Computed values

β-Ga2O3 (space group C2/m) doped with 1.6×10²¹ cm⁻³ Ti (4.17% substitution on the Ga sublattice), ordered array of neutral impurities, 6 nearest-neighbor O, pure host's r2SCAN lattice, local symmetry C_s, spin-orbit coupling neglected by HSE06 on r2SCAN geometries (remark: not checked against measurements) → calculated mean height above the valence band edge of the majority-spin impurity band in the forbidden gap 3.05 eV, calculated offset from the valence band maximum to the bottom of the majority-spin in-gap dopant band 3.03 eV, calculated highest energy of the dopant-induced gap band in the majority spin channel with respect to the VBM 3.08 eV, fractional occupancy f of the majority-spin impurity band within the gap 100 %, Ti character of the majority-spin in-gap impurity band 88 %, contribution of the atoms neighboring Ti to the majority-spin in-gap impurity band 6 %
hexagonal GaN (P63mc) in which Si substitutes for 2.08% of the N (dopant concentration 9.2×10²⁰ cm⁻³), periodic charge-neutral doping, pristine r2SCAN lattice constants, SOC not included by TASK on r2SCAN geometries (remark: not checked against measurements; the valence band edge is ill-defined) → calculated mean height above the valence band edge of the majority-spin impurity band in the forbidden gap 0.62 eV, calculated offset from the valence band maximum to the bottom of the majority-spin in-gap dopant band 0.51 eV, calculated highest energy of the dopant-induced gap band in the majority spin channel with respect to the VBM 0.69 eV, fractional occupancy f of the majority-spin impurity band within the gap 100 %, Si character of the majority-spin in-gap impurity band 21 %, contribution of the atoms neighboring Si to the majority-spin in-gap impurity band 24 %
N-substituted Si (Fd-3m, dopant site fraction 3.12%, dopant density 1.5×10²¹ cm⁻³), non-SOC calculation, ordered array of charge-neutral dopants, undoped r2SCAN cell parameters, dopant point group 3m by LAK on r2SCAN geometries (remark: not checked against measurements; another form is close in energy, and other methods may prefer it) → calculated mean height above the valence band edge of the majority-spin impurity band in the forbidden gap 0.17 eV, calculated offset from the valence band maximum to the bottom of the majority-spin in-gap dopant band 0.00 eV, calculated highest energy of the dopant-induced gap band in the majority spin channel with respect to the VBM 0.30 eV, fractional occupancy f of the majority-spin impurity band within the gap 100 %, N character of the majority-spin in-gap impurity band 14 %, contribution of the atoms neighboring N to the majority-spin in-gap impurity band 39 %
S-site-doped 2H-WS2 (P63/mmc) with an atomic ratio Cl/(S + Cl) of 1% (3.7×10²⁰ cm⁻³), bulk layered compound, periodic impurities in the neutral charge state, lattice vectors from r2SCAN+rVV10 before doping, SOC off by TASK on r2SCAN+rVV10 geometries (remark: not checked against measurements; its carriers are neither clearly free nor bound) → calculated mean height above the valence band edge of the majority-spin impurity band in the forbidden gap 1.31 eV, calculated offset from the valence band maximum to the bottom of the majority-spin in-gap dopant band 1.23 eV, calculated highest energy of the dopant-induced gap band in the majority spin channel with respect to the VBM 1.36 eV, fractional occupancy f of the majority-spin impurity band within the gap 47 %, Cl character of the majority-spin in-gap impurity band 7 %, contribution of the atoms neighboring Cl to the majority-spin in-gap impurity band 50 %
InGaZnO4 (R3m) with Nb on 11.1% of the In sites (1.4×10²¹ cm⁻³), crystal with Ga and Zn in separate layers, periodic array of neutral dopants, at the undoped r2SCAN lattice, site symmetry m, no spin-orbit coupling by HSE06 on r2SCAN geometries (remark: not checked against measurements; another form is close in energy, and other methods may prefer it) → calculated mean height above the valence band edge of the majority-spin impurity band in the forbidden gap 2.53 eV, calculated offset from the valence band maximum to the bottom of the majority-spin in-gap dopant band 2.46 eV, calculated highest energy of the dopant-induced gap band in the majority spin channel with respect to the VBM 2.55 eV, fractional occupancy f of the majority-spin impurity band within the gap 100 %, Nb character of the majority-spin in-gap impurity band 77 %, contribution of the atoms neighboring Nb to the majority-spin in-gap impurity band 10 %
β-Ga2O3 (C2/m) with Nb on 4.17% of the Ga sites (1.6×10²¹ cm⁻³), periodic array of neutral dopants, site beside 6 O, at the undoped r2SCAN lattice, site symmetry m, no spin-orbit coupling by HSE06 on r2SCAN geometries (remark: not checked against measurements; dopant states pin the Fermi level, so the carrier count is an estimate) → calculated mean height above the valence band edge of the majority-spin impurity band in the forbidden gap 4.03 eV, calculated offset from the valence band maximum to the bottom of the majority-spin in-gap dopant band 3.95 eV, calculated highest energy of the dopant-induced gap band in the majority spin channel with respect to the VBM 4.07 eV, fractional occupancy f of the majority-spin impurity band within the gap 100 %, Nb character of the majority-spin in-gap impurity band 82 %, contribution of the atoms neighboring Nb to the majority-spin in-gap impurity band 8 %
β-Ga2O3 (space group C2/m) doped with 3.2×10²¹ cm⁻³ Ta (8.33% substitution on the Ga sublattice), ordered array of neutral impurities, 6 nearest-neighbor O, pure host's r2SCAN lattice, spin-orbit coupling neglected by HSE06 on r2SCAN geometries (remark: not checked against measurements; dopant states pin the Fermi level, so the carrier count is an estimate) → calculated mean height above the valence band edge of the majority-spin impurity band in the forbidden gap 4.04 eV, calculated offset from the valence band maximum to the bottom of the majority-spin in-gap dopant band 3.78 eV, calculated highest energy of the dopant-induced gap band in the majority spin channel with respect to the VBM 4.14 eV, fractional occupancy f of the majority-spin impurity band within the gap 100 %, Ta character of the majority-spin in-gap impurity band 78 %, contribution of the atoms neighboring Ta to the majority-spin in-gap impurity band 10 %